Relaxed structures from a DFT study of interstitial Fe near the interface of Si4O5N2 on Si(001)

They can include metastable forms and reference structures, such as a clean host or a free molecule. Learned potentials proposed many of the starting structures, and made any amorphous part.

A periodic cell (FeH6N22O54Si154, charge +3, net moment 1 μB), relaxed in r2SCAN:
237
Lattice="11.5491 0 0 0 11.5491 0 -0.5436 -0.5228 28.8671" pbc="T T T"
O 10.847 7.238 0.102
O 0.409 11.348 0.299
Si 4.328 7.423 0.386
O 3.35 11.284 0.367
Si 10.309 11.399 0.478
Si 9.292 3.808 0.551
Si 4.995 11.241 0.621
Si 5.311 3.353 0.692
Si 2.236 3.669 0.65
Si 9.443 7.415 0.99
Si 2.103 7.661 0.986
Si 1.863 11.373 1.116
O 5.814 4.867 1.257
Si 9.563 1.772 1.798
O 5.45 7.588 1.756
Si 9.562 9.548 1.943
Si 1.772 5.594 2.03
Si 5.495 1.56 2.126
Si 1.873 1.878 2.184
Si 9.364 5.502 2.232
Si 5.559 9.42 2.244
Si 1.798 9.463 2.405
Si 5.618 5.96 2.503
Si 7.601 1.742 3.264
Si 11.376 1.877 3.379
Si 11.389 5.562 3.448
Si 7.629 9.546 3.381
Si 11.322 9.456 3.534
Si 3.7 1.752 3.619
Si 3.585 5.63 3.586
Si 7.578 5.703 3.698
Si 3.714 9.475 3.704
Si 11.371 -0.085 4.771
Si 7.521 3.633 4.804
Si 11.37 7.508 4.845
Si 7.555 11.453 4.77
Si 3.716 3.699 4.926
Si 11.391 3.697 4.864
Si 7.609 7.683 4.912
Si 3.677 7.529 4.988
Si 3.688 11.416 4.984
Si 9.469 -0.105 6.164
Si 1.758 3.689 6.243
Si 5.649 3.683 6.247
Si 9.448 3.697 6.2
Si 1.705 11.421 6.212
Si 5.664 11.422 6.215
Si 1.716 7.548 6.261
Si 5.656 7.569 6.255
Si 9.503 7.577 6.274
Si 1.75 1.766 7.593
Si 5.628 1.763 7.599
Si 9.46 1.779 7.576
Si 1.749 5.619 7.61
Si 5.659 5.628 7.595
Si 9.447 5.623 7.59
Si 1.718 9.504 7.57
Si 5.625 9.507 7.591
Si 9.487 9.537 7.574
Si 3.687 1.748 8.93
Si -0.163 1.763 8.947
Si 7.542 1.758 8.947
Si 3.704 5.635 8.943
Si 3.66 9.511 8.904
Si 7.554 9.508 8.935
Si 7.549 5.632 8.978
Si 11.373 5.625 8.967
Si -0.163 9.527 8.956
Si 3.665 -0.154 10.313
Si 7.531 -0.145 10.34
Si -0.161 3.676 10.3
Si 3.689 3.675 10.273
Si 7.529 3.678 10.286
Si -0.16 7.598 10.287
Si 3.668 7.599 10.275
Si 7.543 7.592 10.293
Si -0.153 -0.136 10.351
Si 9.446 3.631 11.621
Si 5.606 3.679 11.639
Si 9.473 7.616 11.638
Si 5.598 7.664 11.627
Si 1.775 -0.156 11.722
Si 5.577 -0.155 11.683
Si 9.464 -0.146 11.696
Si 1.776 3.652 11.651
Si 1.754 7.572 11.672
Si 9.487 5.611 12.829
Si 5.531 5.689 12.853
Si 5.562 1.766 13.034
Si 1.758 5.592 12.96
Si 1.756 1.763 13.085
Si 9.446 1.761 13.068
Si 1.809 9.469 13.098
Si 5.616 9.527 13.124
Si 9.452 9.502 13.082
Si 7.529 5.767 14.047
Si -0.216 5.438 14.25
Si 3.689 5.674 14.319
Si 7.488 1.715 14.399
Si -0.155 9.427 14.412
Si -0.185 1.706 14.457
Si 3.678 1.812 14.462
Si 3.715 9.465 14.542
Si 7.561 9.63 14.523
Si 7.299 3.852 15.282
Si -0.124 7.364 15.521
Si 7.514 7.548 15.58
Si -0.182 -0.235 15.822
Si 3.735 -0.102 15.836
Si -0.262 3.618 15.829
Si 3.601 3.808 15.754
Si 3.725 7.479 15.875
Si 7.617 -0.018 16.071
Si 9.052 3.849 16.753
Si 5.61 4.449 16.814
Si 9.477 7.08 16.766
Si 5.765 6.803 16.947
Si 1.675 6.883 16.938
Si 1.745 0.176 17.042
H 1.722 1.675 17.042
Si 1.695 4.375 17.079
Si 5.577 -0.046 17.335
N 9.267 5.423 17.391
Si 9.679 -0.038 17.49
O 8.288 2.763 17.782
O 1.354 7.855 18.226
O 5.359 10.106 18.227
N 5.644 1.344 18.444
O 6.033 3.958 18.354
N 9.752 7.624 18.403
O 10.226 1.122 18.543
O 6.259 6.979 18.503
O 9.466 10.227 18.458
Si 6.889 2.601 18.624
O 1.974 3.699 18.552
Si 9.676 5.998 18.936
Si 1.835 -0.06 19.377
O 11.112 5.424 19.425
Si 9.371 8.927 19.414
N 3.552 -0.11 19.629
O 3.404 8.659 19.572
Si 4.417 9.931 19.568
Si 1.794 8.371 19.689
Si 4.53 1.315 19.805
Si 7.113 7.061 19.879
Si 10.855 1.317 20.049
N 1.032 1.479 19.962
Si 1.908 3.029 20.034
N 7.783 8.659 20.008
O 7.394 2.327 20.127
N 8.455 5.91 20.109
N 1.172 9.985 20.061
N 3.47 2.52 20.581
O 1.335 7.089 20.667
O 7.547 -0.299 20.799
Si 0.425 5.689 20.781
O 10.353 9.006 20.753
O 5.402 9.696 20.831
O 10.586 -0.016 20.916
O 10.137 2.497 20.91
H 6.128 6.832 20.937
O 1.308 4.292 20.966
Si 7.01 9.747 21.061
Si 7.037 1.183 21.246
Si -0.129 10.177 21.173
N 5.355 1.157 21.363
Si 8.989 5.625 21.707
N 10.722 5.856 21.988
H 2.882 0.515 22.096
Si 3.859 1.607 22.075
O 8.608 4.148 22.246
Si 9.243 2.661 22.274
O 7.987 1.642 22.472
O 8.084 6.664 22.574
O 7.336 9.273 22.597
O 0.499 10.331 22.673
O 5.623 7.469 23.347
Si 7.223 7.819 23.29
O 10.161 2.444 23.582
H 1.446 5.02 23.616
O 3.907 2.03 23.663
Si 10.948 6.186 23.655
O 10.736 7.776 23.962
H 7.13 4.395 24.183
Si 0.97 10.848 24.15
N 0.851 5.513 24.27
O 3.183 8.081 24.333
O 2.49 -0.136 24.356
O 9.691 5.546 24.481
O 0.041 0.524 24.635
Si 4.674 7.535 24.646
Si 3.558 0.965 24.874
Si 10.466 1.635 24.937
N 7.799 7.72 24.913
N 7.139 4.919 25.05
N 0.839 9.442 25.127
O 4.595 6.005 25.28
Si 8.388 6.081 25.264
Si 10.859 8.721 25.275
O 4.904 0.205 25.359
O 9.761 9.887 25.399
O 9.178 0.889 25.585
Si 2.16 8.482 25.551
N 5.33 8.583 25.846
Si 1.314 5.55 25.918
O 10.973 2.713 26.024
Si 5.747 5.092 25.965
Si 7.024 8.785 26.03
N 7.265 10.489 26.007
O 3.022 1.841 26.154
Si 8.889 10.981 26.218
O 2.467 4.438 26.273
O 1.843 7.047 26.265
Si 5.941 -0.112 26.575
O 10.805 7.818 26.616
N 5.092 3.645 26.674
O 2.917 9.384 26.654
Si 3.36 3.235 26.886
N 8.776 6.073 26.924
N -0.02 5.222 26.964
O 6.569 1.28 27.118
Si 4.418 9.17 27.163
Si -0.375 3.583 27.35
O 6.158 5.911 27.41
Si 10.389 6.443 27.366
O 7.362 8.293 27.552
Si 6.151 2.687 27.775
O 9.223 10.962 27.816
Si 7.558 6.72 27.946
N 5.091 10.604 27.85
O 0.839 2.876 28.155
Fe 4.455 5.074 28.222
O 7.491 3.4 28.348
O 9.984 3.584 28.423
O 4.381 8.143 28.406
H 1.031 7.372 28.502
N 3.276 3.266 28.685

A periodic cell (FeH6N22O54Si154, charge +3, net moment 1 μB), relaxed in r2SCAN:
237
Lattice="11.5491 0 0 0 11.5491 0 -0.5436 -0.5228 28.8671" pbc="T T T"
O 10.948 7.262 0.165
O 0.406 11.319 0.297
O 3.312 11.313 0.333
Si 2.173 3.296 0.526
Si 10.305 11.405 0.475
Si 9.331 3.821 0.565
O 5.111 6.048 0.572
Si 4.612 7.621 0.638
Si 4.966 11.248 0.596
Si 5.286 3.261 0.802
Fe 3.21 5.298 0.848
Si 2.284 7.644 0.948
Si 9.492 7.451 0.977
Si 1.848 11.301 1.104
Si 9.553 1.77 1.8
O 5.604 8.073 1.832
Si 9.562 9.576 1.944
Si 5.538 5.232 2.042
Si 5.496 1.448 2.133
Si 9.321 5.524 2.2
Si 1.596 5.701 2.249
Si 1.811 1.766 2.265
Si 5.572 9.677 2.285
Si 1.832 9.407 2.43
Si 7.591 1.719 3.266
Si 11.316 1.858 3.415
Si 7.643 9.664 3.395
Si 3.643 5.571 3.5
Si 7.399 5.625 3.474
Si 11.327 9.46 3.518
Si 3.704 1.738 3.616
Si 11.228 5.581 3.555
Si 3.726 9.576 3.739
Si 7.487 3.638 4.747
Si 7.492 7.642 4.731
Si 7.586 -0.059 4.829
Si 11.364 11.45 4.798
Si 3.686 3.692 4.914
Si 11.363 3.676 4.902
Si 3.711 7.538 4.886
Si 11.325 7.551 4.882
Si 3.643 -0.087 5.051
Si 9.474 -0.101 6.207
Si 5.632 3.678 6.221
Si 9.394 3.696 6.192
Si 1.741 7.53 6.199
Si 9.38 7.549 6.187
Si 5.642 7.56 6.209
Si 5.658 11.434 6.226
Si 1.673 -0.113 6.26
Si 1.745 3.686 6.252
Si 1.717 9.476 7.549
Si 9.433 9.497 7.54
Si 1.726 1.779 7.625
Si 5.615 1.773 7.603
Si 9.446 1.791 7.593
Si 1.743 5.629 7.594
Si 5.644 5.627 7.565
Si 9.412 5.63 7.563
Si 5.608 9.496 7.565
Si 3.677 1.753 8.938
Si 3.696 5.634 8.929
Si 11.352 5.634 8.937
Si 3.652 9.501 8.894
Si 7.525 9.499 8.929
Si 11.358 9.489 8.911
Si 7.525 1.76 8.955
Si 11.364 1.781 8.967
Si 7.526 5.63 8.964
Si -0.173 -0.158 10.318
Si 3.657 -0.162 10.306
Si 7.513 -0.152 10.334
Si -0.174 3.697 10.3
Si 3.681 3.682 10.275
Si 7.517 3.683 10.285
Si -0.173 7.59 10.277
Si 3.664 7.592 10.271
Si 7.527 7.585 10.287
Si 9.435 3.639 11.619
Si 1.765 3.662 11.649
Si 5.598 3.682 11.643
Si 9.462 7.614 11.629
Si 5.592 7.661 11.631
Si 1.756 -0.165 11.701
Si 5.566 -0.159 11.684
Si 9.454 -0.155 11.682
Si 1.746 7.57 11.662
Si 9.483 5.616 12.827
Si 5.527 5.688 12.863
Si 5.557 1.766 13.033
Si 1.76 5.599 12.962
Si 1.746 1.76 13.069
Si 9.443 1.757 13.054
Si 1.805 9.465 13.088
Si 5.612 9.523 13.126
Si 9.446 9.498 13.075
Si 7.534 5.774 14.056
Si -0.221 5.445 14.249
Si 3.686 5.68 14.329
Si -0.192 1.701 14.449
Si 7.489 1.713 14.394
Si -0.159 9.426 14.401
Si 3.668 1.81 14.455
Si 3.71 9.463 14.541
Si 7.56 9.628 14.522
Si 7.296 3.852 15.277
Si -0.117 7.369 15.521
Si 7.518 7.55 15.589
Si -0.179 -0.242 15.814
Si 3.732 -0.102 15.833
Si -0.255 3.621 15.817
Si 3.598 3.807 15.751
Si 3.729 7.483 15.887
Si 7.62 -0.021 16.066
Si 9.06 3.856 16.754
Si 5.609 4.448 16.816
Si 9.489 7.085 16.779
Si 1.677 6.891 16.947
Si 1.744 0.169 17.042
H 1.716 1.668 17.035
Si 5.774 6.803 16.962
Si 1.697 4.38 17.082
Si 5.579 -0.049 17.326
N 9.293 5.424 17.396
Si 9.685 -0.05 17.483
O 8.291 2.763 17.765
O 1.351 7.86 18.234
O 5.367 10.101 18.215
O 6.04 3.952 18.349
N 5.648 1.341 18.429
N 9.772 7.628 18.412
O 10.244 1.121 18.514
O 1.979 3.699 18.549
O 6.287 6.965 18.51
O 9.47 10.224 18.458
Si 6.895 2.593 18.614
Si 9.704 6 18.949
Si 1.847 -0.063 19.381
O 11.14 5.434 19.439
Si 9.384 8.93 19.429
N 3.564 -0.113 19.618
O 3.412 8.658 19.555
Si 4.429 9.927 19.561
Si 1.804 8.373 19.698
Si 4.54 1.312 19.798
Si 7.137 7.048 19.894
Si 10.867 1.321 20.024
N 1.046 1.479 19.95
Si 1.924 3.028 20.034
N 7.799 8.649 20.017
O 7.411 2.308 20.108
N 8.486 5.905 20.117
N 1.187 9.987 20.077
N 3.487 2.519 20.57
O 1.359 7.09 20.674
O 7.556 -0.315 20.799
Si 0.452 5.69 20.803
O 10.369 9.02 20.766
O 5.411 9.687 20.821
O 10.592 -0.008 20.894
O 10.14 2.509 20.859
H 6.145 6.812 20.943
O 1.328 4.286 20.969
Si 7.016 9.733 21.072
Si 7.051 1.171 21.236
Si -0.115 10.197 21.188
N 5.37 1.152 21.348
Si 9.023 5.625 21.723
N 10.758 5.854 22.015
H 2.899 0.528 22.096
Si 3.883 1.613 22.073
Si 9.26 2.657 22.237
O 8.632 4.143 22.232
O 8.007 1.638 22.451
O 8.121 6.677 22.561
O 7.331 9.262 22.607
O 0.506 10.394 22.687
Si 7.25 7.804 23.307
O 5.663 7.409 23.357
O 10.215 2.404 23.509
O 3.954 2.047 23.651
H 1.316 4.755 23.706
Si 10.98 6.149 23.697
O 10.814 7.732 24.059
Si 1.006 10.891 24.17
H 7.093 4.388 24.315
N 0.882 5.451 24.299
O 3.24 8.082 24.326
O 2.526 -0.087 24.369
O 9.685 5.515 24.463
O 0.086 0.564 24.691
Si 4.723 7.511 24.664
Si 3.602 1.011 24.889
Si 10.477 1.661 24.908
N 7.857 7.733 24.916
N 0.889 9.473 25.123
N 7.141 4.945 25.158
Si 8.419 6.075 25.3
Si 10.922 8.735 25.332
O 4.939 0.248 25.393
O 4.623 6.033 25.377
O 9.805 9.893 25.437
Si 2.209 8.495 25.527
O 9.197 0.906 25.557
N 5.398 8.623 25.798
O 10.889 2.827 25.945
Si 1.373 5.546 25.942
Si 7.083 8.82 26.016
N 7.293 10.538 26.015
O 3.08 1.915 26.146
Si 5.772 5.161 26.144
O 1.842 7.067 26.222
Si 8.917 11.009 26.215
O 2.516 4.469 26.382
Si 5.959 -0.089 26.618
O 2.967 9.379 26.645
O 10.909 7.884 26.712
N 5.139 3.678 26.774
Si 3.461 3.283 26.927
N 8.899 6.128 26.938
N 0.059 5.228 27.029
Si 4.471 9.124 27.127
O 6.519 1.29 27.267
Si -0.382 3.588 27.319
O 6.315 6.013 27.434
Si 10.489 6.483 27.416
O 7.471 8.37 27.541
O 9.243 11.031 27.818
Si 6.147 2.75 27.869
Si 7.657 6.788 27.924
N 5.109 10.553 27.862
O 0.752 2.667 28.047
O 4.412 7.911 28.193
O 7.515 3.427 28.407
O 10.02 3.605 28.442
H 1.203 7.435 28.484
N 3.23 3.02 28.713

A periodic cell (FeH6N22O54Si154, charge +4), relaxed in r2SCAN:
237
Lattice="11.5491 0 0 0 11.5491 0 -0.5436 -0.5228 28.8671" pbc="T T T"
O 10.851 7.236 0.106
Si 4.358 7.329 0.322
O 0.41 11.351 0.308
O 3.352 11.291 0.371
Si 10.31 11.399 0.479
Si 9.302 3.804 0.551
Si 4.996 11.231 0.616
Si 5.317 3.342 0.701
Si 2.242 3.692 0.655
Si 9.448 7.416 0.99
Si 2.145 7.653 0.958
Si 1.866 11.371 1.118
O 5.819 4.908 1.214
O 5.463 7.585 1.745
Si 9.569 1.77 1.808
Si 9.564 9.547 1.949
Si 1.77 5.609 2.03
Si 5.506 1.55 2.138
Si 1.878 1.883 2.181
Si 9.368 5.502 2.233
Si 5.552 9.393 2.222
Si 1.809 9.445 2.388
Si 5.619 5.987 2.498
Si 7.61 1.736 3.272
Si 11.386 1.876 3.38
Si 11.392 5.561 3.448
Si 7.621 9.542 3.372
Si 11.335 9.453 3.524
Si 3.703 1.749 3.619
Si 3.586 5.627 3.577
Si 7.578 5.693 3.693
Si 3.717 9.468 3.695
Si 7.524 3.629 4.809
Si 11.373 7.509 4.844
Si 7.559 11.443 4.772
Si 11.38 11.457 4.772
Si 3.721 3.699 4.923
Si 11.396 3.697 4.867
Si 7.607 7.679 4.906
Si 3.68 7.525 4.985
Si 3.693 11.408 4.98
Si 9.474 -0.111 6.161
Si 1.764 3.687 6.24
Si 5.65 3.681 6.246
Si 9.452 3.694 6.2
Si 1.713 11.416 6.212
Si 5.667 11.42 6.214
Si 1.72 7.546 6.259
Si 5.657 7.567 6.253
Si 9.502 7.576 6.267
Si 1.755 1.764 7.592
Si 5.629 1.762 7.599
Si 9.463 1.775 7.572
Si 1.752 5.617 7.609
Si 5.659 5.627 7.593
Si 9.451 5.622 7.586
Si 1.724 9.498 7.573
Si 5.627 9.504 7.589
Si 9.488 9.533 7.571
Si 3.689 1.746 8.931
Si -0.161 1.76 8.942
Si 7.545 1.755 8.943
Si 3.705 5.634 8.941
Si 3.667 9.508 8.907
Si 7.555 9.506 8.932
Si 7.552 5.631 8.972
Si 11.375 5.625 8.963
Si -0.161 9.523 8.951
Si 3.667 -0.154 10.315
Si -0.152 -0.138 10.344
Si 7.532 -0.145 10.334
Si -0.16 3.674 10.293
Si 3.688 3.676 10.271
Si 7.53 3.677 10.278
Si -0.158 7.595 10.282
Si 3.67 7.595 10.275
Si 7.543 7.589 10.288
Si 9.448 3.628 11.614
Si 1.774 3.653 11.648
Si 5.609 3.678 11.635
Si 9.475 7.616 11.633
Si 5.602 7.661 11.627
Si 1.772 -0.157 11.72
Si 5.582 -0.157 11.684
Si 9.466 -0.149 11.688
Si 1.754 7.574 11.67
Si 9.488 5.609 12.818
Si 5.525 5.685 12.849
Si 5.561 1.77 13.031
Si 1.758 5.595 12.953
Si 1.755 1.763 13.078
Si 9.447 1.757 13.058
Si 1.809 9.469 13.095
Si 5.615 9.525 13.119
Si 9.452 9.502 13.073
Si 7.532 5.763 14.046
Si -0.218 5.439 14.249
Si 3.686 5.674 14.321
Si 7.493 1.712 14.399
Si -0.159 9.428 14.413
Si -0.187 1.705 14.457
Si 3.675 1.812 14.463
Si 3.716 9.466 14.542
Si 7.563 9.629 14.521
Si 7.29 3.848 15.276
Si -0.122 7.363 15.517
Si 7.51 7.547 15.571
Si 3.596 3.807 15.75
Si -0.18 -0.234 15.819
Si 3.731 -0.101 15.835
Si -0.259 3.619 15.822
Si 3.723 7.482 15.873
Si 7.614 -0.02 16.067
Si 9.048 3.848 16.756
Si 5.607 4.45 16.815
Si 9.475 7.077 16.769
Si 5.765 6.805 16.948
Si 1.673 6.887 16.944
Si 1.743 0.178 17.05
H 1.714 1.676 17.034
Si 1.695 4.376 17.087
Si 5.572 -0.043 17.343
N 9.265 5.421 17.387
Si 9.682 -0.036 17.5
O 8.281 2.763 17.777
O 1.349 7.863 18.223
O 5.353 10.106 18.224
N 5.638 1.346 18.446
O 6.032 3.959 18.35
N 9.746 7.624 18.4
O 10.223 1.127 18.545
O 6.265 6.981 18.497
O 9.465 10.225 18.452
Si 6.885 2.601 18.628
O 1.974 3.693 18.552
Si 9.671 5.998 18.94
Si 1.833 -0.058 19.388
O 11.109 5.426 19.42
Si 9.367 8.927 19.417
N 3.549 -0.109 19.628
O 3.4 8.659 19.565
Si 4.413 9.931 19.57
Si 1.791 8.374 19.692
Si 4.526 1.317 19.814
Si 7.108 7.063 19.883
N 1.029 1.48 19.963
Si 1.906 3.029 20.041
N 7.78 8.661 20.006
Si 10.851 1.319 20.057
O 7.394 2.326 20.127
N 8.448 5.91 20.107
N 1.169 9.986 20.063
N 3.466 2.521 20.586
O 1.33 7.09 20.661
O 7.543 -0.297 20.795
Si 0.419 5.691 20.782
O 10.353 9.005 20.75
O 5.4 9.697 20.829
O 10.579 -0.019 20.913
O 10.135 2.498 20.916
H 6.115 6.834 20.932
O 1.301 4.293 20.963
Si 7.007 9.749 21.064
Si 7.036 1.184 21.25
Si -0.132 10.177 21.177
N 5.354 1.161 21.367
Si 8.982 5.627 21.709
N 10.715 5.862 21.986
H 2.885 0.515 22.102
Si 3.859 1.61 22.086
O 8.599 4.15 22.243
Si 9.239 2.666 22.281
O 7.986 1.642 22.474
O 8.077 6.67 22.567
O 7.334 9.277 22.598
O 0.497 10.335 22.674
O 5.621 7.469 23.347
Si 7.22 7.824 23.292
O 10.155 2.458 23.591
H 1.408 4.977 23.621
O 3.906 2.035 23.673
Si 10.942 6.193 23.654
O 10.733 7.782 23.967
H 7.099 4.424 24.187
Si 0.963 10.855 24.153
N 0.846 5.521 24.263
O 3.18 8.094 24.33
O 2.478 -0.121 24.362
O 9.682 5.55 24.474
O 0.026 0.527 24.631
Si 4.67 7.549 24.644
Si 3.553 0.969 24.885
Si 10.46 1.642 24.942
N 7.801 7.725 24.915
N 7.13 4.93 25.065
N 0.835 9.45 25.13
O 4.591 6.028 25.301
Si 8.388 6.087 25.268
Si 10.856 8.728 25.279
O 4.891 0.193 25.36
O 9.758 9.894 25.405
O 9.171 0.9 25.595
Si 2.158 8.49 25.55
N 5.333 8.595 25.838
Si 1.31 5.557 25.911
O 10.979 2.713 26.031
Si 5.744 5.121 25.983
Si 7.024 8.79 26.031
N 7.264 10.496 26.015
O 3.034 1.846 26.174
Si 8.887 10.989 26.221
O 2.455 4.436 26.255
O 1.835 7.053 26.257
Si 5.93 -0.116 26.574
O 10.801 7.827 26.622
N 5.073 3.681 26.697
O 2.917 9.383 26.658
Si 3.342 3.253 26.894
N 8.778 6.076 26.928
N -0.021 5.228 26.963
O 6.535 1.291 27.11
Si 4.417 9.153 27.163
Si -0.366 3.589 27.351
Si 10.391 6.449 27.368
O 6.167 5.893 27.45
O 7.357 8.291 27.554
Si 6.151 2.698 27.778
O 9.221 10.971 27.823
N 5.092 10.589 27.855
Si 7.563 6.722 27.953
O 0.862 2.892 28.151
O 7.505 3.385 28.346
Fe 4.579 4.958 28.338
O 10.004 3.575 28.439
O 4.378 8.095 28.38
H 1.019 7.372 28.499
N 3.29 3.298 28.703

A periodic cell (FeH6N22O54Si154, charge +4), relaxed in r2SCAN:
237
Lattice="11.5491 0 0 0 11.5491 0 -0.5436 -0.5228 28.8671" pbc="T T T"
Fe 2.682 5.552 0.143
O 10.958 7.277 0.193
O 0.397 11.34 0.345
O 3.293 11.322 0.345
Si 2.157 3.346 0.506
Si 10.297 11.424 0.513
Si 9.314 3.833 0.58
O 4.565 6.046 0.635
Si 4.431 7.704 0.584
Si 4.95 11.254 0.603
Si 5.194 3.358 0.784
Si 2.135 7.847 0.784
Si 9.49 7.456 1.002
Si 1.844 11.347 1.137
Si 9.543 1.79 1.823
O 5.484 8.027 1.781
Si 9.542 9.585 1.964
Si 5.464 1.504 2.093
Si 5.317 5.3 2.056
Si 1.738 5.698 2.119
Si 9.314 5.53 2.22
Si 1.82 1.839 2.29
Si 5.531 9.629 2.272
Si 1.799 9.438 2.473
Si 7.555 1.744 3.252
Si 11.313 1.882 3.427
Si 7.314 5.649 3.384
Si 11.31 5.592 3.446
Si 7.601 9.645 3.385
Si 11.295 9.481 3.546
Si 3.71 1.76 3.633
Si 3.591 5.615 3.599
Si 3.71 9.56 3.759
Si 7.446 3.682 4.71
Si 7.469 7.623 4.716
Si 7.547 -0.053 4.803
Si 11.346 -0.077 4.812
Si 11.358 3.726 4.876
Si 11.33 7.53 4.85
Si 3.629 -0.083 5.048
Si 3.653 3.699 4.956
Si 3.691 7.555 4.96
Si 9.371 3.732 6.149
Si 5.64 -0.102 6.227
Si 9.438 -0.085 6.19
Si 5.62 3.701 6.224
Si 1.708 7.548 6.225
Si 9.372 7.543 6.154
Si 5.643 7.579 6.231
Si 1.659 -0.101 6.265
Si 1.709 3.693 6.268
Si 9.42 9.5 7.513
Si 1.704 1.787 7.634
Si 5.602 1.792 7.6
Si 9.423 1.819 7.561
Si 1.724 5.638 7.604
Si 5.632 5.641 7.577
Si 9.397 5.641 7.551
Si 1.696 9.493 7.563
Si 5.604 9.514 7.574
Si 3.662 1.766 8.937
Si 7.516 1.776 8.944
Si 3.681 5.646 8.931
Si 11.329 5.643 8.935
Si 3.642 9.513 8.893
Si 7.524 9.512 8.922
Si 11.331 9.504 8.906
Si 11.332 1.788 8.956
Si 7.518 5.641 8.962
Si -0.194 -0.148 10.31
Si 3.649 -0.149 10.304
Si 7.512 -0.137 10.322
Si -0.19 3.704 10.293
Si 3.669 3.695 10.273
Si 7.509 3.695 10.28
Si -0.189 7.599 10.269
Si 3.652 7.604 10.267
Si 7.519 7.596 10.279
Si 9.423 3.644 11.619
Si 1.749 3.67 11.645
Si 5.589 3.69 11.637
Si 9.45 7.621 11.625
Si 5.582 7.667 11.622
Si 1.74 -0.157 11.693
Si 5.564 -0.152 11.676
Si 9.443 -0.147 11.68
Si 1.731 7.58 11.654
Si 9.476 5.622 12.822
Si 5.517 5.697 12.85
Si 5.552 1.774 13.025
Si 9.439 1.761 13.049
Si 1.751 5.61 12.952
Si 1.74 1.765 13.06
Si 1.798 9.473 13.081
Si 5.606 9.529 13.114
Si 9.439 9.503 13.066
Si 7.521 5.775 14.053
Si -0.227 5.449 14.249
Si 3.679 5.684 14.325
Si -0.197 1.706 14.449
Si 7.487 1.716 14.394
Si -0.17 9.429 14.401
Si 3.662 1.812 14.452
Si 3.705 9.467 14.533
Si 7.555 9.626 14.517
Si 7.295 3.854 15.274
Si -0.115 7.371 15.519
Si 7.516 7.551 15.585
Si 3.6 3.809 15.743
Si -0.177 -0.239 15.808
Si 3.729 -0.102 15.826
Si -0.25 3.624 15.81
Si 3.73 7.488 15.882
Si 7.62 -0.025 16.054
Si 9.059 3.855 16.753
Si 5.613 4.447 16.818
Si 9.487 7.081 16.785
Si 1.743 0.166 17.048
H 1.708 1.664 17.036
Si 5.776 6.804 16.968
Si 1.677 6.895 16.951
Si 1.702 4.38 17.084
Si 5.582 -0.054 17.325
N 9.294 5.42 17.396
Si 9.69 -0.051 17.493
O 8.299 2.758 17.76
O 1.35 7.862 18.236
O 5.372 10.095 18.208
O 6.048 3.947 18.346
N 5.653 1.338 18.418
N 9.774 7.623 18.413
O 10.247 1.118 18.52
O 1.982 3.692 18.542
O 6.295 6.959 18.512
O 9.472 10.217 18.456
Si 6.902 2.586 18.612
Si 9.709 5.994 18.953
Si 1.852 -0.07 19.389
O 11.146 5.431 19.441
Si 9.388 8.925 19.434
O 3.417 8.651 19.549
N 3.57 -0.12 19.607
Si 4.435 9.919 19.558
Si 1.81 8.368 19.703
Si 4.547 1.306 19.789
Si 7.142 7.04 19.901
Si 10.874 1.316 20.032
N 1.052 1.473 19.951
Si 1.932 3.022 20.031
N 7.804 8.641 20.022
O 7.421 2.295 20.102
N 8.491 5.896 20.121
N 1.196 9.982 20.087
N 3.496 2.513 20.56
O 1.366 7.084 20.675
O 7.566 -0.326 20.802
Si 0.461 5.682 20.806
O 10.375 9.015 20.767
O 5.417 9.68 20.818
O 10.598 -0.014 20.898
O 10.148 2.504 20.867
H 6.149 6.802 20.948
O 1.334 4.277 20.965
Si 7.021 9.724 21.078
Si 7.06 1.161 21.234
Si -0.11 10.191 21.196
N 5.378 1.14 21.335
Si 9.03 5.615 21.726
N 10.767 5.844 22.021
H 2.899 0.524 22.083
Si 3.893 1.602 22.061
Si 9.265 2.648 22.245
O 8.642 4.135 22.243
O 8.011 1.63 22.452
O 8.137 6.672 22.567
O 7.333 9.252 22.613
O 0.501 10.386 22.7
Si 7.265 7.795 23.316
O 5.681 7.386 23.369
O 10.221 2.392 23.517
O 3.978 2.023 23.639
Si 10.975 6.167 23.698
H 1.153 4.626 23.827
O 10.82 7.753 24.032
Si 1.019 10.883 24.176
H 7.088 4.412 24.332
N 0.858 5.451 24.339
O 3.253 8.068 24.338
O 2.55 -0.119 24.354
O 9.697 5.524 24.481
O 0.118 0.571 24.705
Si 4.743 7.509 24.674
Si 3.62 0.986 24.871
Si 10.504 1.665 24.92
N 7.88 7.732 24.926
N 0.899 9.463 25.136
N 7.154 4.952 25.186
Si 8.433 6.077 25.322
Si 10.932 8.723 25.331
O 4.954 0.247 25.413
O 4.647 6.048 25.42
Si 2.227 8.493 25.537
O 9.823 9.881 25.489
O 9.241 0.911 25.6
N 5.42 8.644 25.782
O 10.921 2.873 25.925
Si 1.393 5.549 25.958
Si 7.103 8.823 26.022
N 7.312 10.545 26.046
O 3.06 1.907 26.099
Si 5.785 5.155 26.175
O 1.864 7.062 26.244
Si 8.936 11.012 26.251
O 2.548 4.475 26.352
Si 5.965 -0.093 26.646
O 10.935 7.804 26.67
O 2.983 9.372 26.656
N 5.144 3.658 26.754
Si 3.471 3.257 26.881
N 8.923 6.097 26.964
Si 4.493 9.113 27.123
N 0.187 5.191 27.207
O 6.492 1.281 27.33
Si -0.377 3.531 27.357
O 6.325 5.952 27.51
Si 10.509 6.455 27.46
O 7.476 8.339 27.539
Si 6.117 2.755 27.899
Si 7.668 6.765 27.95
N 5.11 10.538 27.878
O 9.246 11.038 27.853
O 0.669 2.52 28.092
O 4.467 7.857 28.138
O 7.484 3.416 28.447
O 9.981 3.61 28.421
H 0.999 7.949 28.455
N 3.161 3.081 28.634
